formula	space group	system	measured	functional	theoretical band gap [eV]
rhombohedral CdS	R3m, No. 160	+2.25% isotropic strain within the (0001) plane	unstrained CdS (wurtzite, P63mc): band gap = 2.5 eV (bulk)	HSE06	2.05
rhombohedral YNiNS	R-3m, No. 166	-	-	optB86b-vdW	0.00
scheelite-type BaWO4	I4_1/a, No. 88	+2.4% [110]/[001] shear strain	-	HSE06	6.41
hexagonal Ca2PtAuP2	P-6m2, No. 187	+3% isotropic strain within the (001) plane	-	optPBE-vdW	0.00
hexagonal Y2Ni2Te	P-6m2, No. 187	-	-	optPBE-vdW	0.00
TiZrGe	Ima2	-	-	optB86b-vdW	0.00
InGaF6	R-3	-	-	PBEsol	4.51
tetragonal AgCu2VSe4	P-42m, No. 111	-	-	r2SCANh	1.52
monoclinic In2AlGaN3As	Cm, No. 8	-	-	HSE06	0.00
Ga2AlP3	C222	on the lattice of Ga2AlAs3	-	HSE06	2.14
trigonal PdAuIn2	P-3m1, No. 164	-3% isotropic strain within the (0001) plane	-	LDA+SOC	0.00
cubic NbRhGe	F-43m, No. 216	uniaxially strained by +0.5% along [110]	-	revM11	5.83
trigonal Ga2AlPAs2	P3m1, No. 156	-	-	HSE06	1.95
AlBN2	Pmc21	at 2 GPa	-	TASK	5.55
α-Sn	-	-	band gap = 0.0 eV (α (gray tin), zero-gap)	MS1	0.00
TiTa2W3	Cmm2	-	-	r2SCAN+SOC	0.00